When La8As3P4 (space group C2/m) is calculated with r2SCAN+rVV10, the spin polarization at E_F is -2 %.
We ran DFT (r2SCAN) on AgPd6Ni (space group P4/mmm) and found that its spin polarization at E_F is -37 %.